First-principles data

| Formula | Space group | System | Method | Remark | Result |
|---|---|---|---|---|---|
| tetragonal gallium aluminum antimonide Ga<sub>2</sub>AlSb<sub>3</sub> | I-4m2, tetragonal | +3.6% uniaxial strain along [100] | PET-OMat-S (machine-learned potential) | - | Tr(κ<sub>L</sub>)/3 at room temperature 22.14 W/(m K); κ<sub>L</sub> perpendicular to c at room temperature 23.80 W/(m K); directionally averaged lattice thermal conductivity at room temperature without isotope scattering 22.44 W/(m K) |
| YScIn2N4 | R-3m | at 15 GPa | MACE-MPA-0 (machine-learned potential) | - | volume per atom 12.0 Å³ per atom |
| trigonal cesium yttrium lutetium sulfide Cs<sub>2</sub>YLuS<sub>4</sub> | P-3m1, trigonal | on the lattice of Cs2LaLuS4 | HSE06 | - | calculated band gap E<sub>g</sub> 3.26 eV |
| Hf2N2Se | P63/mmc | - | r2SCAN | without LO-TO splitting | top zone-centre optical mode 645 1/cm |
| tetragonal V-Sn compound V<sub>2</sub>Sn | I4/mmm, tetragonal | - | PBEsol | - | volume per atom 15.4 Å³ per atom |
| trigonal MgZn<sub>5</sub>Se<sub>4</sub>Te<sub>2</sub> | P3m1, trigonal | - | PBEsol | - | direction-averaged hole mass m<sub>h</sub> (harmonic mean) 0.255 m_e; polycrystalline shear modulus in the Voigt-Reuss-Hill approximation 22.29 GPa; VRH Young's modulus 58.94 GPa; elastic stiffness c11 88.24 GPa; elastic stiffness c12 41.70 GPa |
| tetragonal SrC<sub>2</sub> | - | - | HSE06 | - | calculated band gap E<sub>g</sub> 2.98 eV |
| tetragonal In<sub>5</sub>N<sub>4</sub>Sb | I-4, tetragonal | - | PBEsol | - | bulk modulus B<sub>0</sub> 103 GPa |